- HfSiO4 [I41/amd], vacancy of O next to interstitial H, charge -2, spin 1/2, about C1 symmetry, nucleus: Si with 3 O at 1.70 to 1.72 Å, 2.7 Å from the atom with the most spin: DD-PBE0 on HSE06 geometries Voronoi spin population of the atom 0.087 electrons
- amorphous SiO2 surface with an OH density of 4.1 nm⁻², reaction O-[C3H9Si]* + Zr(NMe2)4 → O-Zr(NMe2)3* + [C3H9Si]NMe2 (Zr(NMe2)4 = tetrakis(dimethylamido)zirconium) at a full inhibitor layer of (dimethylamino)trimethylsilane (bound by SiMe3(NMe2) + H* → SiC3H9* + C2H7N; 2.8 per nm²), less one molecule per cell,, in-plane cell area 1.45 nm², pressure of the gas 10 Pa: transition-state theory on optB88-vdW//r2SCAN+rVV10 (remark: not checked against measurements; one patch of a glass that a learned potential made; the slab has a lower form; with estimated vibrations) log10 k_fwd (k_fwd in s⁻¹, adsorbed reactant) at 250 °C -12.9
- [Y(H2O)8]³⁺(aq), square antiprism, S = 0: ωB97M-V/SMD//B3LYP-D4 with no outer waters HOMO energy -12.444 eV, LUMO eigenvalue (state may have diffuse character) 0.208 eV, continuum solvation free energy ΔG_solv -1834.4 kJ/mol, μ (center-of-mass origin) 4.04 D
- clean (100) surface of TiN, reaction Ru(dmbd)(CO)3 → Ru(dmbd)(CO)2* + CO* (Ru(dmbd)(CO)3 = tricarbonyl(2,3-dimethylbutadiene)ruthenium) at a full inhibitor layer of aniline (bound by aniline → C6H6N* + ½ H2; 4.5 per nm²), in-plane cell area 1.78 nm², pressure of the gas 10 Pa: transition-state theory on optB88-vdW//r2SCAN+rVV10 (remark: not checked against measurements; from a constrained structure, not a true saddle; its electronic state is in doubt; the inhibitors move aside, over an unknown barrier; with estimated vibrations) Arrhenius activation energy of the reaction from the adsorbed state at 250 °C 3.93 eV, log10 k_fwd (k_fwd in s⁻¹, adsorbed reactant) at 250 °C -26.0, log10 of the reaction probability per surface collision at 250 °C -40.0